DFT results

ring-opening reaction of cyclo[C(CH3)(O)CHCHCHCH]* to adsorbed CH3C(O)CHCHCHCH over Rh(211)
functional: RPBE//rev-vdW-DF2
remark: not checked against measurements
reaction energy for separately adsorbed reactants and products: -0.33 eV

Br in place of one Si atom in the top plane of the Si-terminated hexagonal MoSi2(10-11) surface, Br relaxes off the site
functional: r²SCAN+rVV10 on rescaled rev-vdW-DF2 geometries
remark: the same calculation in rev-vdW-DF2 missed its lab check on pure metals
substitution energy ΔE_sub (Br source: HBr gas minus 0.5 H2, Si sink: solid Si): -0.53 eV
energy of the impurity at this site relative to the same kind of site 4.5 Å deep (negative means more stable here): -5.10 eV

gaseous InCl(AsH3)⁺, doublet, cation of: (arsine)chloroindium
functional: ωB97X-D3(BJ)
Hirshfeld partial charge on indium: 0.66 e
Hirshfeld partial charge on chlorine: -0.16 e
Hirshfeld charge on the arsine ligand: 0.50 e
In Hirshfeld spin population: 0.67
Cl Hirshfeld spin population: 0.15
Hirshfeld spin population on the arsine ligand: 0.18

monoclinic hafnia, La(Hf)-H(i) complex, charge +1, spin 1/2, about C1 symmetry, nucleus: O with 1 O at 2.09 Å and 4 Hf at 2.20 to 2.47 Å, 2.09 Å from the atom with the most spin
functional: r²SCAN on HSE06 geometries
remark: in a test radical the isotropic part was over 25% off the all-electron value
¹⁷O isotropic hyperfine coupling constant: -93.6 MHz
anisotropic ¹⁷O hyperfine coupling constant b (A∥ = a + 2b): -69.6 MHz

cobalt disilicide, (223) face, fluorite structure, unreconstructed, terrace ending in a whole Si-Co-Si layer, vicinal to (111), second lowest-energy edge termination in PBEsol at midway chemical potentials, whose least coordinated atom is Si with 5 neighbours, stoichiometric
functional: r²SCAN+rVV10 on rescaled PBEsol geometries
remark: not checked against measurements
surface energy σ: 2.25 J/m^2

single interstitial Ir atom in a-Ir45Ta55, relaxed from the largest voids, mean over sites
functional: RPBE on r²SCAN geometries
remark: the same calculation in r2SCAN missed its lab check; a learned potential made the glass; single hops understate the barrier to diffusion
energy barrier of the most facile single hop: 1.49 eV

amorphous InGaZnO4, Zn atom (bonded to 4 O; 2.63 Å from the defect) at an O vacancy (charge +2; the missing O was bonded to 2 In, 1 Ga and 1 Zn; nearest metals Ga at 2.1 Å, In at 2.4 Å, Zn at 2.6 Å, In at 2.8 Å and Zn at 3.2 Å)
functional: r2SCAN
remark: such values missed their lab check; a learned potential made the glass; includes a lasting rearrangement of the glass
electric quadrupole interaction constant C_Q(⁶⁷Zn): 28.9 MHz
quadrupolar asymmetry parameter η_Q: 0.50

a-La2Si2O7, reaction La-O + HF → La-F + H-O of one molecule with one La-O bond, at one 2.45 Å bond picked as typical, with the attacked La bonded to 7 O, and the leaving O to 1 Si and 2 La at angles of 97° and 145° to the bond
functional: rev-vdW-DF2 on r²SCAN+rVV10 geometries
remark: the same calculation in r2SCAN+rVV10 missed its lab check on reaction energies; a learned potential made the glass; other bonds change too; the search is unsure in glasses with a metal; the molecule falls apart with no barrier
reaction energy relative to the gas-phase molecule and the pristine glass (negative = exothermic): -0.59 eV